Q: What does GW (G0W0@r2SCAN) give for calcium iron hydride (Fm-3m) (start: r²SCAN)?
A: The calculated band gap is 3.04 eV.